Simulation summary

With r2SCAN+rVV10, we obtain for tris(tert-butoxy)(hydroxy)silane adsorbed on a full inhibitor layer of aniline (bound by aniline → C6H6N* + ½ H2; 1.9 per nm²), less one molecule per cell, on bare Ru(0001) (1.57 nm² cell) a shortest H–N distance between the molecule and an inhibitor (H in the molecule, N in the inhibitor) of 1.56 Å, a d_min(O_molecule–Ru_surface) of 2.31 Å, a height of the precursor's Si relative to the undisturbed layer's topmost non-H atom of 1.4 Å and a sum of the Bader net atomic charges over the adsorbed molecule of -0.11 e. With r2SCAN+rVV10, we obtain for bis(ethylcyclopentadienyl)ruthenium adsorbed on a full inhibitor layer of 1,2,4-triazole (bound by triazole → C2H2N3* + ½ H2; 5.4 per nm²), less one molecule per cell, on clean copper (111) surface (simulation cell cross-section 1.48 nm²) a shortest H–N distance between the molecule and an inhibitor (H in the molecule, N in the inhibitor) of 2.40 Å, a height of the precursor's Ru relative to the undisturbed layer's topmost non-H atom of 3.6 Å and a sum of the Bader net atomic charges over the adsorbed molecule of 0.23 e.